First-principles data

We ran RPBE on C at the symmetric [1-100] tilt grain boundary with (11-23) boundary plane in hcp Ru (one impurity atom per 0.83 nm²) (remark: the same calculation in r2SCAN missed its lab check) and found that its segregation energy from an interstitial site in bulk Ru (negative if bound) (most stable site) is -1.07 eV.